- CsCu3S4 in P6/mmm: r2SCAN+rVV10 (remark: the magnetic order is undecided) maximum local moment m_max 0.22 Bohr magnetons, μ_0M_s 0.00 T, magnitude of the spin polarisation P at the Fermi energy 0.0 %, energy by which FM order is favored over the best competing order -4 meV per magnetic atom
- Li4Mg2AlSi in R-3m, rhombohedral: HSE06 crystallographic density D_x 1.60 g/cc, ΔE vs. competing phases 42 meV atom⁻¹
- Ga2Zr4NbN3 in R3m, rhombohedral: PBE bulk elastic modulus 167 GPa
- KNi2P2 in C2/m, monoclinic, no spin: r2SCAN+rVV10 E_f -0.58 eV atom⁻¹
- K2NaInBr4 in P4/mmm, tetragonal: HSE06 computed E_gap 2.36 eV
- KIr(PO4)2 in C2/m: r2SCAN linear response, mean field linear-response MFA antiferromagnetic transition temperature T_N 164 K
- NiInF3 in Pm-3m, cubic, start: HSE06: spin-polarised G0W0@HSE06 (with PBE+U's spin-orbit coupling added) SOC-corrected G₀W₀ bandgap (HSE06 starting point) 5.31 eV, conduction-band-edge exchange splitting ΔE_ex (G₀W₀/HSE06 + SOC) 0.00 eV, onset of unoccupied d states measured from E_C (G0W0+SOC, HSE06 starting point) 0.00 eV
- silver copper sulfide in P21/m, monoclinic: r2SCAN E_f -0.10 eV atom⁻¹
- EuReMnB6 in Imm2, orthorhombic: PBE modulus of rigidity (G) 162 GPa, Young's modulus 391 GPa
- NO3I in P21, monoclinic: r2SCAN+D4 average volume per atom 18.1 Å3/atom
- Tb2Cl5F in Pm, monoclinic: vdW-DF-cx (remark: 4f moments left out) net spin moment 0.00 μ_B/atom
- Mn2V3O8 in R-3, rhombohedral: r2SCAN+U computed E_gap 0.91 eV
- PbCr2S4 in P2/m, monoclinic: r2SCAN+rVV10 net spin moment 0.86 μ_B/atom
- Na2BaHfSi2O8 in P-3, trigonal: HSE06 net spin moment 0.00 μ_B/atom
- Na2Zn3Te4 in Ibam: r2SCAN+rVV10 crystallographic density D_x 4.86 g/cc, ΔE vs. competing phases 89 meV atom⁻¹, cohesive energy per atom 2.56 eV atom⁻¹
- NiB3P5 in Pmma: PBE average volume per atom 12.6 Å3/atom